Calculations on the dipolar dissociation (DD) channel e⁻ + TaHCl₃ → H⁻ + [TaCl₃]⁺ + e⁻ (gas phase) with r2SCAN-D4//ωB97X-D3(BJ) (remark: not checked against measurements) yield a thermochemical threshold energy at 0 K of 9.62 eV.